Within DFT (PBEsol), CdZn3SeTe3 (space group P3m1) is found to have a bulk modulus of 49 GPa.